DFT results

crystal & case & theory & remark & favoured charge state with the Fermi energy at the 4H-SiC VBM [e] & equilibrium charge state at E_F = E_C in 4H-SiC [e] \\
\hline
Si vacancy with added 2 H near the interface of SiO2 on 4H-SiC(11-20) & site 2.3 Å into 4H-SiC from slab interface 1 & HISS & one site in one model; shallow levels aren't counted; a broken-symmetry spin state & 0.00 & -2 \\